Computed values

The reaction O-H* + Ru(tmm)(CO)3 → O-Ru(CO)3(tmm·H)* (Ru(tmm)(CO)3 = tricarbonyl(trimethylenemethane)ruthenium) at a full inhibitor layer of (dimethylamino)trimethylsilane (bound by SiMe3(NMe2) + H* → SiC3H9* + C2H7N; 2.5 per nm²) on hydroxylated α-cristobalite SiO₂(101) (4.9 single silanols/nm²) (1.63 nm² surface unit cell, gas-phase pressure of 10 Pa) was studied in transition-state theory on optB88-vdW//r2SCAN+rVV10 (remark: not checked against measurements; from a constrained structure, not a true saddle; the product can fall back, so it assumes a further step that takes 1 s; with estimated vibrations), where its base-10 logarithm of the per-site net rate in s⁻¹ at 150 °C, assuming no competing reactions equals -24.4, its base-10 logarithm of the per-site net rate in s⁻¹ at 250 °C, assuming no competing reactions equals -22.4 and its base-10 logarithm of the per-site net rate in s⁻¹ at 350 °C, assuming no competing reactions equals -21.0.
Within transition-state theory on ωB97M-V//r2SCAN+rVV10, the reaction Hf(OiPr)4 → Hf(OiPr)3* + OiPr* (Hf(OiPr)4 = tetraisopropoxohafnium) on OH-terminated amorphous HfO₂ (6.7 OH nm⁻²) (2.39 nm² surface unit cell, gas-phase pressure of 10 Pa) (remark: r2SCAN+rVV10 missed its lab check on sticking probabilities; one patch of a glass that a learned potential made; other bonds change too; the product can fall back, so it assumes a further step that takes 1 s; the saddle may be that of another motion; with estimated vibrations) is found to have a base-10 logarithm of the per-site net rate in s⁻¹ at 150 °C, assuming no competing reactions of -8.3, a base-10 logarithm of the per-site net rate in s⁻¹ at 250 °C, assuming no competing reactions of -6.7, a base-10 logarithm of the per-site net rate in s⁻¹ at 350 °C, assuming no competing reactions of -5.7 and a base-10 logarithm of the per-site net rate in s⁻¹ at 450 °C, assuming no competing reactions of -5.0.